Computed values

r²SCAN run on K2TbNpO6 in Fm-3m, cubic finished: minimum Np–O interatomic distance = 2.01 Å, minimum Tb–O interatomic distance = 2.26 Å, minimum K–O interatomic distance = 3.02 Å